Calculated properties

compound	symmetry	system	method	remark	result
lanthanum nickel germanide (La$_2$Ni$_3$Ge)	P$\bar{6}$m2	-	HISS+SOC	-	density of states within about 0.2 eV of the Fermi level 0.393 states/eV per atom
Zr2CuAs4	P-4m2	-1.5% biaxial strain in the (001) plane	HISS	-	density of states within about 0.2 eV of the Fermi level 0.141 states/eV per atom; energy relative to the unstrained cell 5.927 meV/atom; mean in-plane stress, positive in tension -3.671 GPa
Mg-Sc-Ag-Ni compound MgScAgNi	F$\bar{4}$3m	using the MgScPdNi cell parameters	r2SCAN+rVV10	-	density of states within about 0.2 eV of the Fermi level 0.592 states/eV per atom; mean Fermi velocity 5.800 10⁵ m/s; largest spin moment on one atom 0.000 μB
magnesium antimonide (MgSb$_2$)	Immm	-	MVS	-	density of states within about 0.2 eV of the Fermi level 0.340 states/eV per atom
ruthenium boride (RuB)	Immm	-	vdW-DF-C09	-	density of states within about 0.2 eV of the Fermi level 0.302 states/eV per atom; mean Fermi velocity 6.262 10⁵ m/s
Hf-Mn-Fe compound Hf$_2$Mn$_3$Fe	R$\bar{3}$m	uniaxially strained by +2% along [0001]	OFR2	-	density of states within about 0.2 eV of the Fermi level 0.774 states/eV per atom; spin polarisation near the Fermi level 16.14 %; largest spin moment on one atom 1.748 μB
Ba-Sc-Mg compound BaScMg	Imma	-	hybrid DFT (HSE06)	doubtful: the average over energy may be far from the value at the Fermi level itself, and can even change the other way	density of states within about 0.2 eV of the Fermi level 0.887 states/eV per atom
Pt-Sn compound Pt$_7$Sn	Fm$\bar{3}$m	-	LDA (VWN)	-	density of states within about 0.2 eV of the Fermi level 1.125 states/eV per atom
TiNbC2	R3m	-	DFT (r2SCAN)	-	density of states within about 0.2 eV of the Fermi level 0.465 states/eV per atom; mean Fermi velocity 3.293 10⁵ m/s
Y$_2$SbO$_2$	I4/mmm	-	DFT (r2SCAN)	-	density of states within about 0.2 eV of the Fermi level 0.128 states/eV per atom; shear modulus (Hill average) 37.42 GPa; Young's modulus (Hill average) 97.08 GPa; elastic constant C11 154.8 GPa; elastic constant C12 68.71 GPa; elastic constant C13 37.94 GPa
Ta-Rh compound TaRh	P4/mmm	using the VRh cell parameters	r2SCAN+rVV10	-	density of states within about 0.2 eV of the Fermi level 0.584 states/eV per atom; mean Fermi velocity 7.768 10⁵ m/s
TaW$_3$CN$_3$	P3m1	-	DFT (LDA)	-	density of states within about 0.2 eV of the Fermi level 0.722 states/eV per atom
Pt-In compound PtIn$_4$	Pm$\bar{3}$m	using the CoIn$_4$ cell parameters	HSEsol	-	density of states within about 0.2 eV of the Fermi level 0.345 states/eV per atom
VGe2	I4/mmm	-	optB88-vdW	-	density of states within about 0.2 eV of the Fermi level 0.494 states/eV per atom; mean Fermi velocity 4.433 10⁵ m/s
vanadium palladium antimonide (V$_6$PdSb)	Pm$\bar{3}$	-	PBEsol+SOC	-	density of states within about 0.2 eV of the Fermi level 1.652 states/eV per atom; largest spin moment on one atom 0.196 μB; largest orbital moment on one atom, in size 0.007 μB
Al$_4$NP$_2$Sb	P3m1	using the Ga$_4$NP$_2$Sb cell parameters	DFT (LDA)	-	density of states within about 0.2 eV of the Fermi level 0.105 states/eV per atom
CuZn3Te4	P-43m	-2% biaxial strain in the (110) plane	DFT (PBEsol)	-	density of states within about 0.2 eV of the Fermi level 0.448 states/eV per atom; energy relative to the unstrained cell 5.595 meV/atom; mean in-plane stress, positive in tension -1.719 GPa
Si$_2$CGe	P$\bar{4}$m2	uniaxial ε_[100] = -1.5%, ε$_⊥$ = 0	DFT (r2SCAN)	-	density of states within about 0.2 eV of the Fermi level 0.054 states/eV per atom; energy relative to the unstrained cell 2.796 meV/atom; uniaxial stress, positive in tension -3.779 GPa
Ru-Rh-Al compound Ru$_3$RhAl$_4$	Cmmm	-	DFT (LDA)	-	density of states within about 0.2 eV of the Fermi level 0.657 states/eV per atom
Sc4RhPd3	P4/mmm	-	r2SCAN+SOC	doubtful	density of states within about 0.2 eV of the Fermi level 0.533 states/eV per atom
La-Rh compound La$_2$Rh	R$\bar{3}$m	-	DFT (PBEsol)	doubtful: it relaxed to a cell whose proportions differ from the given one's by over 8%	density of states within about 0.2 eV of the Fermi level 1.041 states/eV per atom; mean Fermi velocity 3.807 10⁵ m/s; shear modulus (Hill average) 13.21 GPa; Young's modulus (Hill average) 34.30 GPa; elastic constant C11 64.71 GPa; elastic constant C12 37.98 GPa
Ir-Pd compound Ir$_3$Pd	R$\bar{3}$m	-	DFT (PBEsol)	-	density of states within about 0.2 eV of the Fermi level 1.107 states/eV per atom; mean Fermi velocity 4.782 10⁵ m/s
Ge$_3$Te	P4/mmm	-	hybrid DFT (HSE06)	doubtful	density of states within about 0.2 eV of the Fermi level 0.375 states/eV per atom; mean Fermi velocity 7.978 10⁵ m/s
titanium molybdenum antimonide (TiMo$_2$Sb)	Ama2	-	revTPSS	-	density of states within about 0.2 eV of the Fermi level 0.545 states/eV per atom